First-principles data

DFT-HSE06 run on IrNa₄O₅ (I4) finished: calculated smallest direct gap = 2.08 eV
DFT-HSE06 run on UPb₃O₆ (Pnma) finished: calculated smallest direct gap = 2.85 eV, calculated Eg^SOC = 2.64 eV
DFT-HSE06 run on K2HfF6 (Fm-3m) finished: calculated smallest direct gap = 9.32 eV, calculated Eg^SOC = 9.31 eV, calculated direct band gap with SOC = 9.31 eV
DFT-HSE06 run on C32H32CuN2O10 (P-1) finished: calculated smallest direct gap = 3.00 eV